[HSE06] tetragonal ZrVAl2 (space group I4/mmm), cell parameters taken from TiVAl2: computed band gap = 0.00 eV
[PBEsol] MgTaAu2 (space group Pmmm): computed band gap = 0.00 eV